DFT results

crystal	system	theory	remark	result
aqueous-phase H2O2 oxidation of the Si-Si bond in SiF2-Si on a silicon (100) surface modeled by an edge of a ten-atom silicon cage with H termination	1 M etchant, +3 explicit H2O, multi-step oxidation	PBE0-D3(BJ)/SMD//B3LYP-D4	this method missed its lab check	Gibbs energy of the reactant complex relative to the separated reactants (25 °C) 38.3 kJ/mol; Gibbs energy of the intermediate relative to the separated reactants (adduct, 25 °C) 40.6 kJ/mol; Gibbs energy of the second transition state relative to the separated reactants (Si-O forms, Si-Si breaks, O-O breaks and H transfer, 25 °C) 48.3 kJ/mol; Gibbs energy of the product complex relative to the separated reactants (25 °C) -472.1 kJ/mol
SiH(SiH3)2-SiH3 + H2O (F⁻-assisted aqueous Si–Si cleavage, Si cluster model)	with 3 extra explicit water molecules and 1 M etchant, via an associative route	DLPNO-CCSD(T)/CBS//B3LYP-D4 plus ωB97M-V/SMD solvation	this method missed its lab check	Gibbs energy of the reactant complex relative to the separated reactants (25 °C) 33.3 kJ/mol; Gibbs energy of the first transition state relative to the separated reactants (Si-O forms and 2 H transfers, 25 °C) 122.4 kJ/mol; Gibbs energy of the first intermediate relative to the separated reactants (adduct, 25 °C) 108.5 kJ/mol; Gibbs energy of the second transition state relative to the separated reactants (Si-Si breaks, 25 °C) 134.1 kJ/mol; Gibbs energy of the second intermediate relative to the separated reactants (with the bond broken and a new group on the center, 25 °C) 119.5 kJ/mol; Gibbs energy of the third transition state relative to the separated reactants (3 H transfers, 25 °C) 123.3 kJ/mol
Si-O bond-breaking step in wet etching of SiO2 (modeled by the Si(OH)2F-OSi(OH)3 cluster) by liquid water	in neat water with 3 additional explicit waters, associative route	LC-ωPBE-D3(BJ)/SMD//B3LYP-D4	this method missed its lab check	Gibbs energy of the reactant complex relative to the separated reactants (25 °C) 3.8 kJ/mol; Gibbs energy of the first transition state relative to the separated reactants (Si-O forms, 25 °C) 37.5 kJ/mol; Gibbs energy of the first intermediate relative to the separated reactants (adduct, 25 °C) 28.8 kJ/mol; Gibbs energy of the second intermediate relative to the separated reactants (adduct, 25 °C) 48.1 kJ/mol; Gibbs energy of the third intermediate relative to the separated reactants (adduct, 25 °C) 48.9 kJ/mol; Gibbs energy of the fourth transition state relative to the separated reactants (Si-O breaks, 25 °C) 53.0 kJ/mol
neutral Si–N hydrolysis of Si(OH)3-NHSiH3 (Si3N4 cluster model) in water	in neat water with 3 additional explicit waters, associative route	r²SCAN-D4/SMD//B3LYP-D4	this method missed its lab check	Gibbs energy of the reactant complex relative to the separated reactants (25 °C) 6.3 kJ/mol; Gibbs energy of the first transition state relative to the separated reactants (Si-O forms and 2 H transfers, 25 °C) 73.3 kJ/mol; Gibbs energy of the intermediate relative to the separated reactants (adduct, 25 °C) 22.3 kJ/mol; Gibbs energy of the product complex relative to the separated reactants (25 °C) -28.7 kJ/mol
the aqueous cleavage of the Ge-S bond of Ge(OH)3-SGeH3 (a cluster model of sulfur-passivated germanium) by HF	3 further explicit waters, etchant at 1 mol/L, associative path	r²SCAN-D4/SMD//B3LYP-D4	this method missed its lab check	Gibbs energy of the reactant complex relative to the separated reactants (25 °C) 18.2 kJ/mol; Gibbs energy of the first transition state relative to the separated reactants (Ge-F forms, 25 °C) 57.2 kJ/mol; Gibbs energy of the intermediate relative to the separated reactants (adduct, 25 °C) 9.4 kJ/mol; Gibbs energy of the second transition state relative to the separated reactants (Ge-S breaks and 2 H transfers, 25 °C) 63.9 kJ/mol; Gibbs energy of the product complex relative to the separated reactants (25 °C) 30.0 kJ/mol
aqueous HO2⁻ etch step that breaks the Ge-Si bond of the SiGe model cluster GeH2(SiH3)-SiH3 but not the etchant's O-O bond	3 additional explicit water molecules, 1 M etchant, direct pathway without adduct formation	ωB97M-V/C-PCM//B3LYP-D4	this method missed its lab check	Gibbs energy of the reactant complex relative to the separated reactants (25 °C) 29.9 kJ/mol; Gibbs energy of the intermediate relative to the separated reactants (with the bond broken and a new group on the center, 25 °C) 108.5 kJ/mol; Gibbs energy of the second transition state relative to the separated reactants (H transfer, 25 °C) 112.1 kJ/mol; Gibbs energy of the product complex relative to the separated reactants (25 °C) 26.2 kJ/mol
the aqueous oxidation of the Ge-Ge bond of GeH2(GeH3)-GeH3 (a cluster model of germanium) by H2SO5	3 further explicit waters, etchant at 1 mol/L, its parts already together, one-step oxidation	ωB97M-V/SMD//B3LYP-D4	this method missed its lab check	Gibbs energy of the reactant complex relative to the separated reactants (25 °C) 26.2 kJ/mol; Gibbs energy of the product complex relative to the separated reactants (25 °C) -353.3 kJ/mol
H3PO4-mediated Ge–Te bond scission in the GeTe model cluster GeH2(OH)-TeGeH3 in water	3 additional explicit water molecules, 1 M etchant, direct pathway without adduct formation	LC-ωPBE-D3(BJ)/SMD//B3LYP-D4	this method missed its lab check	Gibbs energy of the reactant complex relative to the separated reactants (25 °C) 14.1 kJ/mol; Gibbs energy of the product complex relative to the separated reactants (25 °C) 55.7 kJ/mol